CaSi2 (calcium disilicide) in R-3m, off-stoichiometric, +0.2 at.% Ca; r2SCAN + dilute-defect thermodynamics (remark: this method missed its lab check on diffusion in compounds; a lower path may exist); E_a = E_f + E_m for diffusion in the ab plane mediated by Ca antisite-vacancy pairs at 300 °C, effective value: 2.56 eV; E_a = E_f + E_m for diffusion in the ab plane mediated by Si antisite-vacancy pairs at 300 °C, effective value: 7.22 eV